Computed values

- Y5Si2Bi2 [Cmce]: r2SCAN+rVV10 enthalpy of formation -0.97 eV per atom
- MgSO$_4$ (magnesium sulphate) [Cmcm]: DFT (r2SCAN) ρ 3.02 g/cm3, E$_{compound}$ − E$_{competing}$ phases -79 meV atom⁻¹, cohesive energy (E$_{coh}$) 4.79 eV per atom [experimental value: density 2.93 g/cm³; MgSO4 (phase not stated): cohesive energy 2708.1 kJ/mol, or 4.6779 eV per atom (298.15 K, atomisation enthalpy at 298 K)]
- HfSiO$_4$ (hafnium orthosilicate) [I4$_1$/amd]: DFT (PBEsol) bulk modulus K 229 GPa
- L12 Ni$_3$Pt(211) [Pm$\bar{3}$m]: DFT (r2SCAN) work function φ 4.69 eV
- ordered CuGa$_{0.5}$Al$_{0.5}$S$_2$ [I$\bar{4}$], temperature: 300: Boltzmann equation in the hybrid HSE06 orientation-averaged phonon thermal conductivity at 300 K calculated with the HSE06 hybrid functional 6.86 W/mK, lattice thermal conductivity along the least conductive direction at 300 K (BTE, HSE06) 6.74 W/mK, ratio of κ$_L$ along the most conductive direction to that along the least conductive at 300 K (Boltzmann transport, HSE06) 1.05, mean relative phonon linewidth at 300 K (BTE, HSE06) 2.68 %, fractional contribution of the wave-like channel to κ$_{ph}$ at T = 300 K (BTE, HSE06 force constants) 1.67 %
- Li7 Nb8 O24 [P1]: DFT (r2SCAN) bulk modulus K 109 GPa
- MgSnO$_3$ (magnesium metastannate) [R3c]: DFT (r2SCAN) lattice contribution to the thermal conductivity at 300 K, maximized over direction (Boltzmann equation, r2SCAN functional) 20.48 W/mK
- F11 Hf2 La1 [Ibam]: BSE on r2SCAN F K-edge linear dichroism 0.94 Mb, redshift of the first fluorine K-edge peak from the conduction band onset by the Bethe-Salpeter equation 2.9 eV
- Nb2 Ni1 Si2(310) [P4/mbm], spin-paired calculation: DFT (r2SCAN) E$_{surf}$ 2.06 J m-2
- Fe2SnS4 [Pnma]: DFT (r2SCAN) largest atomic magnetic moment 3.40 μ_B, μ$_{0M}$ 0.00 T, energy advantage of parallel spin alignment over the best alternative arrangement -74 meV per magnetic atom
- O6 Pt3 Zn1 [Cmmm], bands: r2scan, direction: fastest, kelvin: 300, field: 300, length: 50: Monte Carlo on r2SCAN's valleys (remark: with couplings borrowed from higher states, still rising where the simulation ends) peak drift velocity v$_p$ of electrons 0.67 10⁷ cm/s
- Gd2 Li1 O6 Ru1 [P2$_1$/c]: DFT (r2SCAN) enthalpy of formation -2.68 eV per atom